[r²SCAN+D3(BJ)] Ag4CaP2 (R-3m): mean density of states in a window of roughly ±0.2 eV centred on EF = 0.079 states/eV per atom
[AM05] Au₅Nb (No. 65): mean density of states in a window of roughly ±0.2 eV centred on EF = 0.865 states/eV per atom
[DFT (LDA)] Sr2ZnAgP2 (P-6m2): mean density of states in a window of roughly ±0.2 eV centred on EF = 0.567 states/eV per atom
[r²SCAN+SOC] BaCuGa₃ (No. 107): mean density of states in a window of roughly ±0.2 eV centred on EF = 0.390 states/eV per atom